First-principles data

Task: estimate the r2SCAN+U shifted to the HSE06 gap result for Ca2 La1 Mo1 O6 in P-1, No. 2.
Answer: index of refraction at 589 nm along a principal axis tilted 6° from b 2.03, n(589 nm) at 56° from c 2.12 and refractive index n at 34° from [100] (λ = 589 nm) 2.24

Task: estimate the r2SCAN+rVV10 shifted to the HSE06 gap result for RaGdCuSe3 in Cmcm.
Answer: a-axis refractive index at 589 nm 2.78, refractive index at 589 nm for light polarized along b 2.67 and nc(589 nm) 2.80

Q: What does r2SCAN+rVV10 shifted to the HSE06 gap give for Al2 Br8 Rb1 Tl1 in R-3, No. 148?
A: The ordinary-ray index of refraction at a wavelength of 589 nm is 1.84 and the nc(589 nm) is 1.83.

Q: What does r2SCAN+U+rVV10 shifted to the HSE06 gap give for Br8 Cr1 Na3 Tl3 in C2/m, No. 12?
A: The refractive index n at 11° from [100] (λ = 589 nm) is 1.87, the refractive index at 589 nm for light polarized along b is 1.87 and the n(589 nm) at 21° from c is 1.96.

Task: estimate the r2SCAN+U+rVV10 shifted to the HSE06 gap result for TlCoCl4 in P-1.
Answer: refractive index n at 35° from [100] (λ = 589 nm) 2.27, n(589 nm) at 27° from c 2.35 and index of refraction at 589 nm along a principal axis tilted 21° from b 2.66

Task: estimate the r2SCAN+rVV10 shifted to the HSE06 gap result for Cl3 Ho1 Tb1 in C2/m, No. 12.
Answer: refractive index n at 14° from [100] (λ = 589 nm) 1.75, n(589 nm) at 42° from c 2.53 and refractive index at 589 nm for light polarized along b 3.69

Task: estimate the r2SCAN+rVV10 shifted to the HSE06 gap result for C6H4Cl2N2NiS in Pmma, No. 51.
Answer: a-axis refractive index at 589 nm 2.15, refractive index at 589 nm for light polarized along b 1.78 and nc(589 nm) 2.38

Q: What does r2SCAN shifted to the HSE06 gap give for Na2 S4 Sb1 Sm1 in P2/m, No. 10?
A: The refractive index n for 589 nm light polarised almost normal to the a–b plane is 2.70, the refractive index at 589 nm for light polarized along b is 3.06 and the refractive index n at 5° from [100] (λ = 589 nm) is 3.10.

Q: What does r2SCAN+U shifted to the HSE06 gap give for Na1 O6 Sc2 U1 in R3, No. 146?
A: The ordinary-ray index of refraction at a wavelength of 589 nm is 2.05 and the nc(589 nm) is 2.01.

Q: What does r2SCAN+rVV10 shifted to the HSE06 gap give for Br6 Cs1 Cu1 Ir1 in C2, No. 5?
A: The refractive index at 589 nm for light polarized along b is 2.10, the n(589 nm) at 9° from c is 1.97 and the refractive index at 589 nm for light polarized almost perpendicular to the bc plane is 2.16.

Task: estimate the r2SCAN+rVV10 shifted to the HSE06 gap result for Li1 Na1 Rb2 Se2 in Ibam, No. 72.
Answer: a-axis refractive index at 589 nm 2.04, refractive index at 589 nm for light polarized along b 2.05 and nc(589 nm) 2.04

Q: What does r2SCAN shifted to the HSE06 gap + SOC give for At1 Br1 Cd1 in P21/m, No. 11?
A: The refractive index n at 12° from [100] (λ = 589 nm) is 2.45, the n(589 nm) at 15° from c is 2.52 and the refractive index at 589 nm for light polarized along b is 2.62.

Task: estimate the r2SCAN+rVV10 shifted to the HSE06 gap result for Ce1 Se3 Y1 in Cmcm, No. 63.
Answer: a-axis refractive index at 589 nm 2.80, refractive index at 589 nm for light polarized along b 2.68 and nc(589 nm) 2.68

Task: estimate the r2SCAN shifted to the HSE06 gap result for Ag3CuS2 in P1.
Answer: index of refraction at 589 nm along a principal axis tilted 18° from b 2.85, n(589 nm, E ⊥ ab) 3.02 and refractive index n at 34° from [100] (λ = 589 nm) 3.54

Q: What does r2SCAN+rVV10 shifted to the HSE06 gap give for Cd1 Cl8 Pb1 Sr2 in P2/m, No. 10?
A: The n(589 nm) at 45° from c is 1.79, the refractive index n at 45° from [100] (λ = 589 nm) is 1.82 and the refractive index at 589 nm for light polarized along b is 1.86.

Q: What does r2SCAN+U shifted to the HSE06 gap give for CsMo3O8 in P-3m1?
A: The ordinary-ray index of refraction at a wavelength of 589 nm is 2.30 and the nc(589 nm) is 2.15.